r²SCAN+rVV10+SOC run on Cu2Ga2TeS3 (space group C2) finished: average volume per atom = 20.3 Å3/atom
PET-OMAD-S (machine-learned potential) run on MgCN2 (space group P63/mmc), at 1.5 GPa finished: average volume per atom = 10.7 Å3/atom